Simulation summary

A Si-on-Al substitution (Si<sub>Al</sub>) (site 1 of 3) in Ag<sub>4</sub>Al<sub>3</sub> [I4mm, tetragonal] (1 in 15) was studied in DFT-LDA (remark: doubtful), where its DOS near E<sub>F</sub> (about ±0.4 eV) equals 0.327 states/eV per atom.

Within AM05, a neutral Co-on-Yb antisite in YbCo2 [Fd-3m] (24-atom cell) (remark: 4f moments left out) is found to have a DOS near E<sub>F</sub> (about ±0.4 eV) of 1.280 states/eV per atom, a DOS spin polarization near E<sub>F</sub> of -67.23 %, a total spin magnetic moment of the cell of 22.71 μB and a largest atomic spin magnetic moment of 1.822 μB.

F substituting for B in V3B2 [P4/mbm] (1 in 12) was studied in DFT (r2SCAN), where its DOS near E<sub>F</sub> (about ±0.4 eV) equals 0.386 states/eV per atom.

Within hybrid DFT (HSE06), Pt substituting for Pd (site 1 of 5) in MgPd14Sb [P4/mmm] (1 in 28) is found to have a DOS near E<sub>F</sub> (about ±0.4 eV) of 0.733 states/eV per atom.

A Ta-on-Sc substitution (Ta<sub>Sc</sub>) in ScPdIn<sub>5</sub> [P4/mmm, tetragonal] (1 in 4) was studied in r2SCAN-L, where its DOS near E<sub>F</sub> (about ±0.4 eV) equals 0.448 states/eV per atom.

Within DFT (r2SCAN), the neutral B interstitial (B<sub>i</sub>) in ZrCuAl [P-6m2, hexagonal] (36-atom cell) is found to have a DOS near E<sub>F</sub> (about ±0.4 eV) of 0.505 states/eV per atom.

A Ga-on-Sc substitution (Ga<sub>Sc</sub>) in AlB2-type scandium diboride (5.56% Ga) was studied in hybrid DFT (HSE06), where its DOS near E<sub>F</sub> (about ±0.4 eV) equals 0.209 states/eV per atom.

Within hybrid DFT (HSE06), La substituting for Sr (12-fold site) in Ba11Sr3 [C2/m] (1 in 6) is found to have a DOS near E<sub>F</sub> (about ±0.4 eV) of 1.525 states/eV per atom.

TiMo<sub>3</sub>STe<sub>7</sub> [Pm, monoclinic] was studied in DFT (r2SCAN), where its DOS near E<sub>F</sub> (about ±0.4 eV) equals 0.449 states/eV per atom.

Neutral interstitial As (As<sub>i</sub>) in molybdenum monoarsenide [P3m1, trigonal] (36-atom cell) was studied in r2SCAN+D3(BJ), where its DOS near E<sub>F</sub> (about ±0.4 eV) equals 0.436 states/eV per atom.

TiRh4Zn2Ge [P4/mmm] was studied in HISS, where its DOS near E<sub>F</sub> (about ±0.4 eV) equals 0.215 states/eV per atom.

A15 Ta<sub>3</sub>Au [Pm-3n, cubic] was studied in TM (remark: doubtful: the average over energy may be far from the value at the Fermi level itself, and can even change the other way), where its DOS near E<sub>F</sub> (about ±0.4 eV) equals 1.119 states/eV per atom.

Zr<sub>3</sub>In<sub>2</sub>Al [P4/mmm, tetragonal] was studied in AM05, where its DOS near E<sub>F</sub> (about ±0.4 eV) equals 0.728 states/eV per atom.

Within BEEF-vdW, Sr<sub>2</sub>Zn<sub>3</sub>InAl<sub>4</sub> [P-4m2, tetragonal] is found to have a DOS near E<sub>F</sub> (about ±0.4 eV) of 0.330 states/eV per atom.

Within DFT-LDA, an Au-on-Ni substitution (Au<sub>Ni</sub>) in NiHfP<sub>2</sub> [P4/nmm, tetragonal] (1 in 8) is found to have a DOS near E<sub>F</sub> (about ±0.4 eV) of 0.461 states/eV per atom.

A neutral Ni vacancy defect (v<sub>Ni</sub>) in Co<sub>7</sub>Ni<sub>2</sub> [P-31m, trigonal] (27-atom cell) was studied in vdW-DF-cx, where its DOS near E<sub>F</sub> (about ±0.4 eV) equals 1.174 states/eV per atom, its DOS spin polarization near E<sub>F</sub> equals -65.49 %, its total spin magnetic moment of the cell equals 38.01 μB and its largest atomic spin magnetic moment equals 1.770 μB.

Within HISS+SOC, Hf<sub>4</sub>NbMoN<sub>6</sub> [Amm2, orthorhombic] is found to have a DOS near E<sub>F</sub> (about ±0.4 eV) of 0.186 states/eV per atom.

Within GAM, a neutral Tl vacancy in Lu5Tl3 [P63/mcm] (32-atom cell) is found to have a DOS near E<sub>F</sub> (about ±0.4 eV) of 1.027 states/eV per atom.

Within SCAN, a neutral B vacancy defect (v<sub>B</sub>) in dinickel boride [Fm-3m, cubic] (24-atom cell) is found to have a DOS near E<sub>F</sub> (about ±0.4 eV) of 0.529 states/eV per atom.

Within optB88-vdW, Pt<sub>4</sub>NiCuAl<sub>9</sub> [P1, triclinic] is found to have a DOS near E<sub>F</sub> (about ±0.4 eV) of 0.466 states/eV per atom.

Hf<sub>3</sub>Zr<sub>2</sub>V<sub>3</sub>N<sub>8</sub> [R3m, rhombohedral] was studied in DFT (r2SCAN), where its DOS near E<sub>F</sub> (about ±0.4 eV) equals 0.503 states/eV per atom.

Within hybrid DFT (HSE06), a neutral Ga vacancy defect (v<sub>Ga</sub>) in Co<sub>2</sub>Ga<sub>2</sub>Sn [P-3m1, trigonal] (30-atom cell) is found to have a DOS near E<sub>F</sub> (about ±0.4 eV) of 0.215 states/eV per atom and a DOS spin polarization near E<sub>F</sub> of -17.90 %.

Within DFT (PBEsol), a neutral Ni vacancy defect (v<sub>Ni</sub>) in Rh<sub>3</sub>Ni<sub>2</sub> [I4/mmm, tetragonal] (25-atom cell) (remark: doubtful: the cells may be in different spin or electronic states, so their differences needn't come from the stated change) is found to have a DOS near E<sub>F</sub> (about ±0.4 eV) of 1.722 states/eV per atom.

TiAl3 [P63/mmc] was studied in MVS, where its DOS near E<sub>F</sub> (about ±0.4 eV) equals 0.498 states/eV per atom.

ZrAu [P4/nmm, tetragonal] was studied in AM05, where its DOS near E<sub>F</sub> (about ±0.4 eV) equals 0.554 states/eV per atom.

W<sub>3</sub>PN<sub>2</sub> [R32, rhombohedral] was studied in DFT (r2SCAN), where its DOS near E<sub>F</sub> (about ±0.4 eV) equals 0.534 states/eV per atom and its max. Γ phonon freq. (computed cell) equals 508.6 cm-1.

Within hybrid DFT (HSE06), a neutral Mo vacancy (next to 5 Se and 1 Te) in a sheet of ZrMo2Se4Te2 (27-atom cell) is found to have a DOS near E<sub>F</sub> (about ±0.4 eV) of 0.326 states/eV per atom.

Sc<sub>3</sub>FeC<sub>3</sub> [Cmcm, orthorhombic] was studied in DFT (PBEsol), where its DOS near E<sub>F</sub> (about ±0.4 eV) equals 0.616 states/eV per atom, its DOS spin polarization near E<sub>F</sub> equals 0.31 % and its largest atomic spin magnetic moment equals 0.277 μB.

A N-on-C substitution (N<sub>C</sub>) (next to 3 Ta and 3 V) in TaVCrC<sub>2</sub> [R3m, rhombohedral] (1 in 14) was studied in MS0, where its DOS near E<sub>F</sub> (about ±0.4 eV) equals 0.673 states/eV per atom.

Within hybrid DFT (HSE06), PtNi3 [P63/mmc] (remark: doubtful: the cells may be in different spin or electronic states, so their differences needn't come from the stated change) is found to have a DOS near E<sub>F</sub> (about ±0.4 eV) of 0.397 states/eV per atom, a DOS spin polarization near E<sub>F</sub> of -52.66 % and a largest atomic spin magnetic moment of 1.067 μB.

Within SCAN, an Al-on-B substitution (Al<sub>B</sub>) in CaYB<sub>2</sub>O<sub>6</sub> [R-3, rhombohedral] (1 in 8) is found to have a DOS near E<sub>F</sub> (about ±0.4 eV) of 0.525 states/eV per atom.

Within DFT (PBEsol), neutral Pt on the In site (Pt<sub>In</sub>) in ZrPtPdIn [F-43m, cubic] (32-atom cell) is found to have a DOS near E<sub>F</sub> (about ±0.4 eV) of 0.573 states/eV per atom.